* dissociation step *CH2CC → *CH2 + *C2 on the (111) facet of Mo: harmonic transition-state theory on optB88-vdW//rev-vdW-DF2 (remark: the same calculation in rev-vdW-DF2 missed its lab check on barriers) log10 of the forward rate constant in s⁻¹ (200 °C) 4.1, log10 of the forward rate constant in s⁻¹ (300 °C) 5.7, log10 of the forward rate constant in s⁻¹ (400 °C) 6.8, log10 of the backward rate constant in s⁻¹ (300 °C, per site at unit coverages) 4.1
* step in which adsorbed CCH2CH2CCCHCHC and adsorbed O react to give adsorbed CCHCH2CCCHCHC and adsorbed OH on Ru(0001): harmonic transition-state theory on RPBE//rev-vdW-DF2 log10 of the forward rate constant in s⁻¹ (200 °C, per site at unit coverages) -3.4, log10 of the forward rate constant in s⁻¹ (300 °C, per site at unit coverages) -0.4, log10 of the forward rate constant in s⁻¹ (400 °C, per site at unit coverages) 1.6, log10 of the backward rate constant in s⁻¹ (300 °C, per site at unit coverages) 5.0
* isomerization of cyclic C5* to CCCCC* over Ir(111), ring-C5: a ring of bare carbon atoms: harmonic transition-state theory on rev-vdW-DF2 (remark: this method missed its lab check on barriers) log10 of the forward rate constant in s⁻¹ (200 °C) 11.3, log10 of the forward rate constant in s⁻¹ (300 °C) 11.6, log10 of the forward rate constant in s⁻¹ (400 °C) 11.9, log10 of the backward rate constant in s⁻¹ (300 °C) -2.0
* elementary step H2O* + * → OH* + H* on C54-TiSi2(111) with Si termination: harmonic transition-state theory on optB88-vdW//rev-vdW-DF2 (remark: the same calculation in rev-vdW-DF2 missed its lab check on barriers) log10 of the forward rate constant in s⁻¹ (200 °C) 8.1, log10 of the forward rate constant in s⁻¹ (300 °C) 8.8, log10 of the forward rate constant in s⁻¹ (400 °C) 9.3, log10 of the backward rate constant in s⁻¹ (300 °C, per site at unit coverages) 2.1, log10 of the reaction probability per collision from the gas (300 °C) -4.0
* CCHCHCCHC(C)O(ads) → CCHCHCCHCC(ads) + O(ads) on the Rh(211) surface: harmonic transition-state theory on optB88-vdW//rev-vdW-DF2 (remark: the same calculation in rev-vdW-DF2 missed its lab check on barriers) log10 of the forward rate constant in s⁻¹ (200 °C) 4.8, log10 of the forward rate constant in s⁻¹ (300 °C) 6.3, log10 of the forward rate constant in s⁻¹ (400 °C) 7.4, log10 of the backward rate constant in s⁻¹ (300 °C, per site at unit coverages) 3.2